Ru4FeAl5 intermetallic in P4/mmm, (110) face, slab thickness = 6.3 Å | DFT-HSE06 | calculated band-gap energy: 0.00 eV